With RPBE//rev-vdW-DF2, we obtain for the dissociative step O₂* → 2 O* on the Ru(101̄5) slab precovered to 1.2 dmpd nm⁻² (1.69 nm² cell, dmpd: 2,4-dimethylpentadienyl) (remark: any barrier to entering the layer is left out) an apparent activation energy relative to the gas-phase reactant of -2.30 eV.